In experiments on HgSe (zincblende, F-43m), the bulk modulus is 51.7 GPa. GGA-PBEsol predicts that HgSe in Cmc21, #36 has a bulk modulus B of 51 GPa.

PET-MAD-S 1.6 (machine-learned potential) gives Ga2GeTe in I-42d, #122 a bulk modulus B of 54 GPa.

GGA-PBEsol predicts that RhPdZnGa in F-43m has a bulk modulus B of 191 GPa.

r²SCAN predicts that SrCa5Sn10 in Amm2, #38 has a bulk modulus B of 38 GPa.

PET-OMAD-S (machine-learned potential) predicts that CuPtSb in F-43m, #216 has a bulk modulus B of 124 GPa.

HSE gives Hf3Pt2Ag3 in P-62m, #189 a bulk modulus B of 134 GPa.

GGA-PBEsol predicts that CaPt2Ga2 in I4/mmm, #139 has a bulk modulus B of 110 GPa.

PET-OMAD-S (machine-learned potential) predicts that ScVB4 in P6/mmm, #191 has a bulk modulus B of 216 GPa.

PET-OMAD-S (machine-learned potential) gives Ga5P2Sb3 in R3m, #160 a bulk modulus B of 58 GPa.

PET-OMat-S (machine-learned potential) predicts that Cu5Co2PtNi6 in Cm, #8 has a bulk modulus B of 179 GPa.

GGA-PBEsol gives Hf2NbIr9 in P-3m1, #164 a bulk modulus B of 320 GPa.

r²SCAN gives Ag2InGaSeTe3 in P1, #1 a bulk modulus B of 46 GPa.